Simulation summary

EuGe (P21/c) was studied in DFT-PBE, where its enthalpy of formation equals -0.65 eV per atom.
hexagonal Re₂Fe₃Si (P6₃/mmc) was studied in DFT-r2SCAN, where its magnetic moment per atom equals 0.00 Bohr magnetons per atom.